{"formula": "ordered Ge0.75Si0.25O2", "sg": "Cmmm", "xc": "DFT (r2SCAN)", "volume [Å³ per atom]": 8.9}